Calculated properties

Q: What does DFT (LDA) give for the rubidium lead iodide RbPbI$_{3}$ (space group I4/mcm) (cell parameters taken from CsPbI$_{3}$)?
A: The theoretical smallest direct gap is 1.483 eV.

Q: What does GW (G0W0 from HSE06) give for AgCd2InS4 (space group I-42m) (at 3 GPa)?
A: The theoretical smallest direct gap is 2.059 eV.

Q: What does HSE12 give for In3Ga3AlP7 (space group R3m)?
A: The theoretical smallest direct gap is 2.081 eV.

Task: estimate the HLE17 result for ordered MgS$_{0.2}$Te$_{0.8}$ (space group R3m).
Answer: theoretical smallest direct gap 2.784 eV

Q: What does HISS give for ordered Y$_{2}$Se$_{1.5}$S$_{1.5}$ (space group Pmc2$_{1}$) (cell parameters taken from La$_{4}$Se$_{3}$S$_{3}$) (remark: doubtful: a control may not isolate what it is meant to, or may not be quite as described)?
A: The theoretical smallest direct gap is 2.281 eV.

Task: estimate the N12 result for CaB$_{2}$O$_{4}$ (space group Cccm).
Answer: theoretical smallest direct gap 5.778 eV

Q: What does DFT-HSE06 give for Mg4CdO5 (space group I4/m)?
A: The theoretical smallest direct gap is 4.874 eV.

Task: estimate the mBJ result for Ba2GaVO6 (space group Fm-3m) (on the lattice of Ba2GaTaO6).
Answer: theoretical smallest direct gap 2.070 eV